LiNa₂K₅Si₈ (space group #61) was studied in Boltzmann equation in r2SCAN, where its relative coherence contribution to the lattice thermal conductivity at 300 K (BTE, r2SCAN) equals 66.00 %, its κph anisotropy ratio (max/min, 300 K, r2SCAN-BTE) equals 1.26, its worst-direction phonon thermal conductivity kph at 300 K (Boltzmann transport, r2SCAN) equals 0.39 W/(m·K), its average phonon broadening relative to mode frequency at 300 K from the BTE with the r2SCAN functional equals 6.40 % and its r2SCAN direction-averaged lattice thermal conductivity κL at 300 K equals 0.44 W/(m·K).
Within Boltzmann equation in r2SCAN, vysotskite (PdS) (space group #84) is found to have a relative coherence contribution to the lattice thermal conductivity at 300 K (BTE, r2SCAN) of 0.68 %, a κph anisotropy ratio (max/min, 300 K, r2SCAN-BTE) of 1.31, a worst-direction phonon thermal conductivity kph at 300 K (Boltzmann transport, r2SCAN) of 18.49 W/(m·K), an average phonon broadening relative to mode frequency at 300 K from the BTE with the r2SCAN functional of 0.34 % and a r2SCAN direction-averaged lattice thermal conductivity κL at 300 K of 22.36 W/(m·K).